compound	symmetry	system	theory	remark	result
PtS8Sn2V	Cm	sheet, 1 layer	DFT-LDA	-	net magnetic moment μ 0.08 μB per atom
Ag2RuSc3	-	(110) film, about 9 Å thick (on the ordered crystal's own axes)	r2SCAN meta-GGA	-	electron work function 3.75 eV
(11-20)-oriented BiLa2Te surface	R-3m	4.6 Å film	MACE-MPA-0 (machine-learned potential)	-	surface formation energy 0.67 J/m²
La2N2Zn	I4/mmm	point defect P_N, 1 in 10	DFT-LDA	doubtful: it includes the strain energy of another functional's geometry	energy of substitution 1.31 eV
Pd3Ge	Pnma	(010) surface, 3.9 Å film	SG4	doubtful: it includes the strain energy of another functional's geometry	surface formation energy 1.83 J/m²
(001)-oriented NbO2 surface	P21/c	10.1 Å film	vdW-DF-cx	-	E_vac − E_VBM 4.68 eV
Al3La2Pd4Si	P-4m2	point defect In_Pd (site 2 of 3), 1 in 16	r²SCAN+SOC	-	density of states N(E) averaged over approximately E_F ± 0.4 eV 0.570 states/eV per atom
CoNi5	Amm2	point defect Fe_Ni (site 5 of 5), 1 in 30	r2SCAN meta-GGA	-	length of lattice vector a 4.026 Å; b lattice parameter 2.452 Å; unit cell dimension c 12.86 Å; average nearest-neighbor distance at the 12-coordinate dopant site 2.467 Å; relative change in volume per atom 0.324 %
Al2CS	P-4m2	point defect Ge_C, 1 in 8	PET-OMAD-S (machine-learned potential)	-	energy of substitution 1.09 eV
stannite-type Cu2HgSnTe4	-	point defect Fe_Cu, 1 in 8	vdW-DF2	doubtful: the moment doesn't fit the electron count, so bands are partly filled on this k-mesh	total spin moment per cell 3.176 μB; largest local magnetic moment (spin contribution) 2.747 μB
AlCo4Nb	F-43m	point defect Cd_Al, 1 in 4	MS0	doubtful: it includes the strain energy of another functional's geometry	energy of substitution 1.37 eV
ordered Hg0.5Zn0.5Se	P-4m2	point defect Al_Zn, 1 in 8	PET-MAD-S 1.6 (machine-learned potential)	-	energy of substitution -0.42 eV
F6KOs	R-3	-	optPBE-vdW	-	largest local magnetic moment (spin contribution) 2.193 μB
(010)-oriented AsCdPPb surface	Cc	8.6 Å film	r2SCAN meta-GGA	-	E_vac − E_VBM 5.16 eV
Al6Mn	Cmcm	point defect Ga_Mn, 1 in 4	r2SCAN meta-GGA	-	length of lattice vector a 7.478 Å; b lattice parameter 6.566 Å; unit cell dimension c 8.757 Å; average nearest-neighbor distance at the 10-coordinate dopant site 2.692 Å; relative change in volume per atom 2.765 %
CoHf2Ni6	-	(001) film, about 12 Å thick (on the ordered crystal's own axes), with Pt for the outermost Ni	PBEsol+DMFT	-	calculated band gap 0.00 eV